According to r2SCAN, Mo at an interstitial site (Mo_i) in sapphire (Al2O3) (net spin 3 μB at charge +3 and 2 μB at charge +2) (remark: the same atoms are lower as another defect) has a generalised configuration coordinate offset ΔQ between the +3 and +2 charge states of 1.53 amu^½ Å and a max. atomic displacement, +3/+2 of 0.12 angstrom.

According to HSE06, Hf-site Zn near the a-HfO2/a-InGaZnO4 interface (2.6 Å into the amorphous HfO2 from interface 2, at a site bonded to 6 O) (remark: one site in one model; the glass itself may hold the carrier; includes a wider rearrangement of the stack; involves a charge at which the stack's own anions bond to each other; not converged with the cell's size; this method missed its lab check; includes rebonding) has a mass-weighted structural difference between the equilibrium geometries in charge states +2 and +1 of 9.2 amu^½ Å.

According to HSE06, the complex formed by an O monovacancy and H at an interstitial site (V_O–H_i) in ordered Hf0.5Zr0.5O2 (Pc, #7) (on the O site with 1 Hf + 2 Zr neighbours at a mean 2.11 Å, net spin 1 μB at charge -2 and 0 μB at charge -3) has a generalised configuration coordinate offset ΔQ between the -2 and -3 charge states of 3.98 amu^½ Å and a max. atomic displacement, -2/-3 of 0.37 angstrom.

At the HSE06 level, the complex formed by a Li-for-Ga substitution and a S-for-N substitution (LiGa–SN) in α-GaN (net spin 1 μB at charge 0 and 0 μB at charge -1) shows a generalised configuration coordinate offset ΔQ between the 0 and -1 charge states of 1.79 amu^½ Å and a max. atomic displacement, 0/-1 of 0.15 angstrom.

At the HISS level, the complex formed by a Hf-for-In substitution and a W-for-In substitution (HfIn–WIn) in monoclinic InGaZnO4 (indium gallium zinc oxide) (P2/m, #10) (with its cations ordered, on the In site with 6 O neighbours at a mean 2.19 Å and the In site with 6 O neighbours at a mean 2.19 Å, net spin 1 μB at charge +3 and 2 μB at charge +2, in a metastable form at charge +3) (remark: the pair isn't bound at some charges) shows a generalised configuration coordinate offset ΔQ between the +3 and +2 charge states of 2.18 amu^½ Å and a max. atomic displacement, +3/+2 of 0.11 angstrom.

According to HISS, an Ag-for-Si substitution (AgSi) in low quartz (SiO2) (net spin 0 μB at charge -1 and 1 μB at charge -2) has a generalised configuration coordinate offset ΔQ between the -1 and -2 charge states of 9.69 amu^½ Å and a max. atomic displacement, -1/-2 of 0.68 angstrom.

At the HISS level, interstitial H in MgO (Fm-3m) (net spin 0 μB at charge +1 and 1 μB at charge 0) (remark: one charge is never the lowest (negative U)) shows a generalised configuration coordinate offset ΔQ between the +1 and 0 charge states of 2.27 amu^½ Å and a max. atomic displacement, +1/0 of 0.86 angstrom.

According to HSE06, interstitial Zr (Zr_i) in baddeleyite (ZrO2) (net spin 1 μB at charge +1 and 0 μB at charge 0) has a generalised configuration coordinate offset ΔQ between the +1 and 0 charge states of 1.83 amu^½ Å and a max. atomic displacement, +1/0 of 0.14 angstrom.

According to HSE06, an N vacancy in the near-interface region of a SiO2/Si3N4 heterostructure (1.1 Å into the amorphous SiO2 from interface 1, at a site bonded to 3 Si) (remark: one site in one model; the defect moves or rebonds away from this site; its rebonding leaves an atom further out short of a bond; not converged with the cell's size; this method missed its lab check) has a mass-weighted structural difference between the equilibrium geometries in charge states 0 and -1 of 2.3 amu^½ Å.

At the HSE06 level, interstitial O in beta-Ga2O3 (C2/m) (net spin 1 μB at charge +1 and 0 μB at charge 0) shows a generalised configuration coordinate offset ΔQ between the +1 and 0 charge states of 3.29 amu^½ Å and a max. atomic displacement, +1/0 of 0.36 angstrom.

According to HSE06+D3(BJ), an O dangling bond (backed by two Hf) near the interface of amorphous HfO2 on monolayer WS2 (1.2 Å into the amorphous HfO2 from interface 1) (remark: one site in one model; one charge is only metastable; the glass itself may hold the carrier; this method missed its lab check; includes rebonding) has a mass-weighted structural difference between the equilibrium geometries in charge states 0 and -1 of 9.1 amu^½ Å.

At the DD-r2SCAN level, a S-for-O substitution (SO) in α-quartz GeO2 (net spin 0 μB at charge +2 and 1 μB at charge +1, in a metastable form at charge +1) (remark: it has rearranged away from the named sites; the same atoms are lower as another defect) shows a generalised configuration coordinate offset ΔQ between the +2 and +1 charge states of 8.46 amu^½ Å and a max. atomic displacement, +2/+1 of 0.48 angstrom.

At the r2SCAN level, a Mo-for-Ti substitution (MoTi) in rutile TiO2 (net spin 1 μB at charge +1 and 2 μB at charge 0) (remark: depends on the cell's size) shows a generalised configuration coordinate offset ΔQ between the +1 and 0 charge states of 2.58 amu^½ Å and a max. atomic displacement, +1/0 of 0.12 angstrom.

At the DD-r2SCAN level, B on Si's site next to S on Si's site in diamond cubic Si (Fd-3m) (net spin 0 μB at charge +1 and 1 μB at charge 0) shows a generalised configuration coordinate offset ΔQ between the +1 and 0 charge states of 0.66 amu^½ Å and a max. atomic displacement, +1/0 of 0.05 angstrom.

At the HISS level, a Mo-for-Sn substitution (MoSn) in rutile SnO2 (net spin 1 μB at charge +1 and 2 μB at charge 0) shows a generalised configuration coordinate offset ΔQ between the +1 and 0 charge states of 1.15 amu^½ Å and a max. atomic displacement, +1/0 of 0.09 angstrom.

According to HISS, the complex formed by a Sc-for-Si substitution and a Si monovacancy (ScSi–VSi) in 4H-SiC (P63mc, #186) (on the hexagonal site of Si and the quasi-cubic site of Si, net spin 2 μB at charge -1 and 3 μB at charge -2, in a metastable form at charge -1) (remark: the same atoms are lower as another defect; may be a broken-symmetry spin state; the spin is unsure; the pair isn't bound at some charges) has a generalised configuration coordinate offset ΔQ between the -1 and -2 charge states of 0.62 amu^½ Å and a max. atomic displacement, -1/-2 of 0.05 angstrom.

According to HSE06, the complex formed by an Ag-for-Zn substitution and a Zn monovacancy (AgZn–VZn) in wurtzite ZnO (net spin 1 μB at charge 0 and 0 μB at charge -1) has a generalised configuration coordinate offset ΔQ between the 0 and -1 charge states of 2.41 amu^½ Å and a max. atomic displacement, 0/-1 of 0.14 angstrom.

According to HSE06, interstitial H near the a-La2O3/a-SiO2 interface (5.5 Å into the amorphous La2O3 from interface 1, bonded to 1 La + 1 O at charge +2, bonded to 4 La at charge -1) (remark: one site in one model; includes a wider rearrangement of the stack; not converged with the cell's size; its depth differs with its charge; this method missed its lab check; includes rebonding) has a mass-weighted structural difference between the equilibrium geometries in charge states +1 and -1 of 28.9 amu^½ Å.

At the HSE06 level, the complex formed by a Ba-for-Hf substitution and a F-for-O substitution (BaHf–FO) in monoclinic HfO2 (P21/c, #14) (on the O site with 3 Hf neighbours at a mean 2.08 Å, net spin 1 μB at charge -2 and 0 μB at charge -3) (remark: it has rearranged away from the named sites; one charge is never the lowest (negative U)) shows a generalised configuration coordinate offset ΔQ between the -2 and -3 charge states of 2.37 amu^½ Å and a max. atomic displacement, -2/-3 of 0.12 angstrom.

At the HISS level, Os on Ti's site in tetragonal SrTiO3 (I4/mcm) (net spin 2 μB at charge 0 and 1 μB at charge -1) (remark: depends on the cell's size; may include a distortion of the host itself) shows a generalised configuration coordinate offset ΔQ between the 0 and -1 charge states of 1.74 amu^½ Å and a max. atomic displacement, 0/-1 of 0.08 angstrom.

According to HSE06, interstitial O near the interface of SiO2 on the polar faces of 4H-SiC (0.6 Å into the amorphous SiO2 from interface 2, the C face, (000-1), of 4H-SiC against SiO2, bonded to 1 C + 2 Si at charge +2, bonded to 2 Si at charge -2) (remark: one site in one model; one charge is only metastable; its depth differs with its charge; this method missed its lab check; includes rebonding) has a mass-weighted structural difference between the equilibrium geometries in charge states +2 and 0 of 14.8 amu^½ Å.

At the DD-r2SCAN level, a Zn-for-Y substitution (ZnY) in cubic Y2O3 (on the Y site with 6 O neighbours at a mean 2.28 Å, net spin 3 μB at charge +2 and 2 μB at charge +1, in a metastable form at charge +1) (remark: the same atoms are lower as another defect; the spin is unsure) shows a generalised configuration coordinate offset ΔQ between the +2 and +1 charge states of 4.19 amu^½ Å and a max. atomic displacement, +2/+1 of 0.36 angstrom.

At the r2SCAN level, an O-vacancy complex (OC–VC) in cubic diamond (C) (net spin 1 μB at charge +1 and 2 μB at charge 0) (remark: may be a broken-symmetry spin state) shows a generalised configuration coordinate offset ΔQ between the +1 and 0 charge states of 0.34 amu^½ Å and a max. atomic displacement, +1/0 of 0.05 angstrom.

According to HISS, a vanadium-for-Al substitution in wurtzite AlN (P63mc, #186) (net spin 0 μB at charge +2 and 1 μB at charge +1) has a generalised configuration coordinate offset ΔQ between the +2 and +1 charge states of 0.90 amu^½ Å and a max. atomic displacement, +2/+1 of 0.08 angstrom.